SbSe₃ (space group P1) / r2SCAN+rVV10 / enthalpy of formation: -0.14 eV per atom
orthorhombic SrPbO₃ (space group Pnma) / r2SCAN+rVV10 / ρ: 7.80 g/cm^3 / energy above the convex hull of competing phases: -36 meV atom⁻¹ / cohesive energy (E_coh): 4.72 eV per atom [lab value: density = 7.79 g/cm³ (orthorhombic distorted perovskite)]
Hf3Se4 (space group Pnnm) / r2SCAN+rVV10 / ρ: 9.32 g/cm^3 / energy above the convex hull of competing phases: 58 meV atom⁻¹ / cohesive energy (E_coh): 5.80 eV per atom / density of states at the Fermi level: 0.37 per eV per atom
Y2O2(CN2) (space group P-3m1) / r²SCAN / enthalpy of formation: -2.40 eV per atom
Mg₃FeInN₄ (space group P-1) / r²SCAN / calculated smallest direct gap: 1.59 eV
Bi₆Fe₄O₁₅ (space group P1) / r2SCAN+U / ρ: 7.82 g/cm^3 / energy above the convex hull of competing phases: 48 meV atom⁻¹
SrCoN (space group Pbcm) / GGA-PBEsol / compression modulus: 70 GPa
Ti₄CrAl₃ (space group P4/mmm) / r²SCAN / compression modulus: 109 GPa
CrP₂N₅ (space group C2/m) / r2SCAN+rVV10 / largest local moment: 2.76 μB / magnetic polarization J: 0.00 T / min(E_non-FM) − EFM: -167 meV per magnetic atom
Ge₂O(BO₃)₂ (space group C2) / AFQMC on cohesion (with the RPA's size correction) / auxiliary-field QMC cohesive energy E_coh: 5.70 eV per atom / ratio of the correlation contribution to the total cohesive energy: 33 %
GdNbSiN4 (space group Fddd) / r²SCAN (remark: the magnetic order is undecided) / largest local moment: 6.94 μB / magnetic polarization J: 0.00 T / min(E_non-FM) − EFM: 0.0 meV per magnetic atom
Mg₅SiP₂ (space group R-3m) / r2SCAN+rVV10 / enthalpy of formation: -0.54 eV per atom
ScSbF₆ (space group R-3) / r2SCAN+rVV10 / net magnetic moment μ: 0.00 μB per atom
Ge₂Se₅ (space group I4₁/acd) / r2SCAN+rVV10 / net magnetic moment μ: 0.00 μB per atom
YCoO₃ (space group Cc) / r²SCAN / enthalpy of formation: -2.49 eV per atom
Be₃SiB₂ (space group Ia-3) / r²SCAN / enthalpy of formation: -0.06 eV per atom